Calculated properties

formula  symmetry  functional  net magnetization [T]  spin polarization ratio at the Fermi level [%]  measured
hexagonal Y6PdBi2  P-62m, No. 189  r²SCAN+rVV10  0.20  24  -
orthorhombic CoPt3  Cmmm, No. 65  DFT (r2SCAN)  0.62  -1  CoPt3 (Pm-3m): saturation magnetisation 0.377 T